{"compound": "amorphous gallium zinc oxide with an atomic Ga:Zn ratio of 2:1", "system": "O atom (bonded to 2 Ga and 1 Zn; to 2 Ga and 2 Zn without the defect; 2.90 Å from the defect) at an O vacancy (charge 0; the missing O was bonded to 3 Ga; nearest metals Ga at 1.6 Å, Ga at 1.7 Å, Zn at 3.4 Å, Zn at 3.4 Å and Ga at 3.5 Å)", "method": "DFT-r2SCAN", "remark": "such values missed their lab check; a learned potential made the glass; includes a lasting rearrangement of the glass", "electric quadrupole coupling constant C_Q of the O-17 nucleus [MHz]": 4.15, "asymmetry parameter of the nuclear quadrupole interaction": 0.88}
{"compound": "amorphous indium zinc oxide with an atomic In:Zn ratio of 2:1", "system": "O atom (bonded to 4 In; 2.81 Å from the defect) at an O vacancy (charge +2; the missing O was bonded to 3 In; nearest metals In at 2.3 Å, In at 2.3 Å, In at 2.4 Å, Zn at 3.1 Å and In at 3.6 Å)", "method": "HSE06 on r²SCAN geometries", "remark": "such values missed their lab check; a learned potential made the glass", "electric quadrupole coupling constant C_Q of the O-17 nucleus [MHz]": 1.68}
{"compound": "amorphous phase of In-Ga-Zn-O with 3:1:1 cation stoichiometry", "system": "O atom (bonded to 3 In and 1 Ga; 3.02 Å from the defect) at interstitial H (charge -1; as a hydroxyl; nearest metals Ga at 2.5 Å, In at 2.7 Å, Ga at 2.7 Å, In at 2.9 Å and Ga at 3.1 Å)", "method": "LAK on r²SCAN geometries", "remark": "such values missed their lab check; a learned potential made the glass; it may ionize in a larger cell; metals trap two of the electrons, and in HSE06 such forms are almost never as stable as charge +1; includes a lasting rearrangement of the glass", "electric quadrupole coupling constant C_Q of the O-17 nucleus [MHz]": 2.41}
{"compound": "amorphous indium gallium oxide with an atomic In:Ga ratio of 3:1", "system": "O atom (bonded to 3 In; 3.06 Å from the defect) at an O vacancy (charge 0; the missing O was bonded to 2 In and 2 Ga; nearest metals Ga at 1.5 Å, Ga at 1.7 Å, In at 2.5 Å, In at 2.7 Å and In at 3.6 Å)", "method": "LAK on r²SCAN geometries", "remark": "such values missed their lab check; a learned potential made the glass", "electric quadrupole coupling constant C_Q of the O-17 nucleus [MHz]": 4.22}
{"compound": "amorphous indium zinc oxide with an atomic In:Zn ratio of 5:1", "system": "O atom (bonded to 3 In and 1 Zn; 3.36 Å from the defect) at an O vacancy holding one H (charge -1; as H on metal; the missing O was bonded to 3 In; nearest metals In at 1.9 Å, In at 2.0 Å, In at 3.4 Å, In at 3.5 Å and Zn at 3.5 Å)", "method": "HSE06 on r²SCAN geometries", "remark": "such values missed their lab check; a learned potential made the glass; it may ionize in a larger cell; metals trap two of the electrons, and in HSE06 such forms are almost never as stable as charge +1", "electric quadrupole coupling constant C_Q of the O-17 nucleus [MHz]": 2.53}
{"compound": "amorphous indium gallium oxide with an atomic In:Ga ratio of 1:2", "system": "O atom (bonded to 3 Ga; 2.99 Å from the defect) at an O vacancy with one H 4.3 Å away (charge +1; as H on metal; the missing O was bonded to 1 In and 2 Ga; the metals nearest to the vacant site are Ga at 1.9 Å, In at 2.0 Å, Ga at 2.3 Å, In at 2.9 Å and Ga at 3.5 Å)", "method": "LAK on r²SCAN geometries", "remark": "such values missed their lab check; a learned potential made the glass", "electric quadrupole coupling constant C_Q of the O-17 nucleus [MHz]": 4.94}
{"compound": "amorphous phase of In-Ga-Zn-O with 3:2:1 cation stoichiometry", "system": "O atom (bonded to 3 In and 1 Ga at 1.86 to 2.32 Å), melt-quench model no. 6, without defects", "method": "LAK on r²SCAN geometries", "remark": "such values missed their lab check; a learned potential made the glass", "electric quadrupole coupling constant C_Q of the O-17 nucleus [MHz]": -3.51}
{"compound": "amorphous In-Ga oxide (In:Ga = 1:5)", "system": "O atom (bonded to 1 In and 2 Ga; 2.92 Å from the defect) at an O vacancy holding one H (charge -1; as H on metal; the missing O was bonded to 1 In and 2 Ga; nearest metals In at 1.9 Å, Ga at 2.0 Å, Ga at 2.8 Å, Ga at 3.5 Å and Ga at 3.6 Å)", "method": "LAK on r²SCAN geometries", "remark": "such values missed their lab check; a learned potential made the glass; it may ionize in a larger cell; metals trap two of the electrons, and in HSE06 such forms are almost never as stable as charge +1", "electric quadrupole coupling constant C_Q of the O-17 nucleus [MHz]": 4.59}
{"compound": "amorphous In-Ga-Zn oxide (In:Ga:Zn = 5:1:6)", "system": "O atom (bonded to 2 In, 1 Ga and 1 Zn; 2.90 Å from the defect) at interstitial H (charge -1; as a hydroxyl; nearest metals Ga at 2.4 Å, In at 2.5 Å, Ga at 2.5 Å, Zn at 2.6 Å and Zn at 2.6 Å)", "method": "LAK on r²SCAN geometries", "remark": "such values missed their lab check; a learned potential made the glass; it may ionize in a larger cell; metals trap two of the electrons, and in HSE06 such forms are almost never as stable as charge +1; includes a lasting rearrangement of the glass", "electric quadrupole coupling constant C_Q of the O-17 nucleus [MHz]": -1.59}
{"compound": "amorphous Ga-Zn oxide (Ga:Zn = 1:1)", "system": "O atom (bonded to 1 Ga and 2 Zn; 3.03 Å from the defect) at an O vacancy holding one H (charge -1; as H on metal; the missing O was bonded to 2 Ga and 1 Zn; nearest metals Ga at 1.9 Å, Zn at 2.1 Å, Ga at 2.6 Å, Zn at 3.0 Å and Zn at 3.1 Å)", "method": "LAK on r²SCAN geometries", "remark": "such values missed their lab check; a learned potential made the glass; metals trap two of the electrons", "electric quadrupole coupling constant C_Q of the O-17 nucleus [MHz]": 5.39}
{"compound": "amorphous phase of In-Ga-Zn-O with 2:1:2 cation stoichiometry", "system": "O atom (bonded to 3 In; 2.81 Å from the defect) at an O vacancy (charge 0; the missing O was bonded to 1 In, 1 Ga and 1 Zn; nearest metals Ga at 1.6 Å, In at 1.6 Å, Zn at 2.0 Å, In at 3.3 Å and Zn at 3.4 Å)", "method": "LAK on r²SCAN geometries", "remark": "such values missed their lab check; a learned potential made the glass", "electric quadrupole coupling constant C_Q of the O-17 nucleus [MHz]": 4.76}
{"compound": "amorphous phase of In-Ga-Zn-O with 1:3:2 cation stoichiometry", "system": "O atom (bonded to 1 In, 2 Ga and 1 Zn; to 1 In, 1 Ga and 1 Zn without the defect; 3.24 Å from the defect) at interstitial H (charge -1; as a hydroxyl; nearest metals Ga at 2.5 Å, Zn at 2.5 Å, Zn at 2.6 Å, Ga at 2.7 Å and In at 2.9 Å)", "method": "DFT-r2SCAN", "remark": "such values missed their lab check; a learned potential made the glass; metals trap two of the electrons, and in HSE06 such forms are almost never as stable as charge +1; includes a lasting rearrangement of the glass; the sign means little, as η is near 1", "electric quadrupole coupling constant C_Q of the O-17 nucleus [MHz]": -1.75, "asymmetry parameter of the nuclear quadrupole interaction": 0.97}
{"compound": "amorphous phase of In-Ga-Zn-O with 1:2:1 cation stoichiometry", "system": "O atom (bonded to 2 Ga and 1 Zn; 3.36 Å from the defect) at an O vacancy (charge +2; the missing O was bonded to 1 In, 1 Ga and 1 Zn; nearest metals Zn at 2.5 Å, In at 2.8 Å, Ga at 2.9 Å, Ga at 3.2 Å and Zn at 3.3 Å)", "method": "DFT-r2SCAN", "remark": "such values missed their lab check; a learned potential made the glass", "electric quadrupole coupling constant C_Q of the O-17 nucleus [MHz]": 4.49, "asymmetry parameter of the nuclear quadrupole interaction": 0.62}
{"compound": "amorphous phase of In-Ga-Zn-O with 2:3:1 cation stoichiometry", "system": "O atom (bonded to 3 In and 1 Ga; 4.00 Å from the defect) at interstitial H (charge -1; as a hydroxyl; nearest metals Ga at 2.6 Å, Ga at 2.6 Å, Ga at 2.8 Å, Ga at 3.4 Å and Zn at 3.4 Å)", "method": "HSE06 on r²SCAN geometries", "remark": "such values missed their lab check; a learned potential made the glass; it may ionize in a larger cell; metals trap two of the electrons, and in HSE06 such forms are almost never as stable as charge +1; the sign means little, as η is near 1", "electric quadrupole coupling constant C_Q of the O-17 nucleus [MHz]": 2.74}
{"compound": "amorphous indium gallium oxide with an atomic In:Ga ratio of 2:1", "system": "O atom (bonded to 2 In and 1 Ga; 3.45 Å from the defect) at an O vacancy (charge +2; the missing O was bonded to 3 In; nearest metals In at 1.8 Å, In at 2.1 Å, In at 2.5 Å, In at 3.3 Å and Ga at 3.3 Å)", "method": "LAK on r²SCAN geometries", "remark": "such values missed their lab check; a learned potential made the glass; includes a lasting rearrangement of the glass", "electric quadrupole coupling constant C_Q of the O-17 nucleus [MHz]": 4.44}
{"compound": "amorphous gallium zinc oxide with an atomic Ga:Zn ratio of 5:1", "system": "O atom (bonded to 4 Ga; 3.65 Å from the defect) at interstitial H (charge +1; as a hydroxyl; nearest metals Ga at 2.3 Å, Ga at 2.8 Å, Ga at 2.9 Å, Zn at 2.9 Å and Ga at 3.1 Å)", "method": "DFT-r2SCAN", "remark": "such values missed their lab check; a learned potential made the glass", "electric quadrupole coupling constant C_Q of the O-17 nucleus [MHz]": 3.26, "asymmetry parameter of the nuclear quadrupole interaction": 0.63}